Simulation summary

At the DFT-r2SCAN level, Br trapped at a vacancy of Al in Ru₂Al₃ (I4/mmm) (the lowest of the inequivalent Al sites, Br next to 5 Ru and 5 Al) (remark: rough, from a coarse k-mesh) shows a relaxation volume of 5.7 Å³.

According to DFT-r2SCAN, Ga on Si's site next to interstitial C in 4H-SiC (P63mc) (in its lowest form at each charge) (remark: not checked against measurements) has a relaxation volume (charge -1, Fermi level at the valence band top) of 15.2 Å³, a relaxation volume (charge -1, Fermi level at the conduction band bottom) of 14.8 Å³, a slope of the formation energy with tensile biaxial strain in the (001) plane (charge -1, Fermi level at the valence band top) of -394 meV/%, a slope of the formation energy with tensile strain under uniaxial stress along [100] (charge -1, Fermi level at the valence band top, minimum over orientations) of -262 meV/% and a slope of the formation energy with tensile strain under uniaxial stress along [100] (charge -1, Fermi level at the valence band top, maximum over orientations) of -105 meV/%.

According to DD-r2SCAN, Ga on Ge's site next to Ga on Ge's site in rutile GeO2 (P42/mnm) (in its lowest form at each charge) (remark: not checked against measurements) has a relaxation volume (charge -1, Fermi level at the valence band top) of 6.6 Å³ and a relaxation volume (charge -1, Fermi level at the conduction band bottom) of -1.7 Å³.

At the DD-r2SCAN level, the (Be_Ga–Cd_Ga) defect complex in hexagonal gallium mononitride (in its lowest form at each charge) (remark: the pair may not be bound; not checked against measurements) shows a relaxation volume (charge -2, Fermi level at the valence band top) of 2.5 Å³, a relaxation volume (charge -2, Fermi level at the conduction band bottom) of -9.6 Å³, a slope of the formation energy with tensile biaxial strain in the (001) plane (charge -2, Fermi level at the valence band top) of 3 meV/%, a slope of the formation energy with tensile strain under uniaxial stress along [100] (charge -2, Fermi level at the valence band top, minimum over orientations) of -4 meV/% and a slope of the formation energy with tensile strain under uniaxial stress along [100] (charge -2, Fermi level at the valence band top, maximum over orientations) of 6 meV/%.

According to DFT-r2SCAN, P migration by the interstitial mechanism in Al (Fm-3m) (at the highest saddle for diffusion in three dimensions, P next to 4 Al) (remark: rough, from a coarse k-mesh) has a relaxation volume of 28.9 Å³.

At the DFT-HSE06 level, the (S_N–Nᵢ) defect complex in w-aluminium nitride (in its lowest form at each charge) (remark: not checked against measurements) shows a relaxation volume (charge 0) of 18.7 Å³, a slope of the formation energy with tensile biaxial strain in the (001) plane (charge 0) of -413 meV/%, a slope of the formation energy with tensile strain under uniaxial stress along [100] (charge 0, minimum over orientations) of -180 meV/% and a slope of the formation energy with tensile strain under uniaxial stress along [100] (charge 0, maximum over orientations) of -79 meV/%.

At the DFT-HSE06 level, the (Cl_S–V_Zn) defect complex in zinc-blende ZnS (F4̄3m) (in its lowest form at each charge) (remark: not checked against measurements) shows a relaxation volume (charge -1, Fermi level at the valence band top) of -3.9 Å³, a relaxation volume (charge -1, Fermi level at the conduction band bottom) of -14.0 Å³, a slope of the formation energy with tensile biaxial strain in the (001) plane (charge -1, Fermi level at the valence band top) of 15 meV/% and a slope of the formation energy with tensile strain under uniaxial stress along [110] (charge -1, Fermi level at the valence band top) of 8 meV/%.

At the DFT-r2SCAN level, Iᵢ in palladium (Pd) (Fm3̄m) (most stable site, I next to 10 Pd, host Pd displaced off the lattice sites) (remark: run without spin, though r2SCAN would give the crystal moments; rough, from a coarse k-mesh) shows a relaxation volume of 37.4 Å³.